Computed values

[r²SCAN] Pt5Sc3 (space group P-62m, #189), (11-21) surface plane: surface energy σ = 1.4 J m-2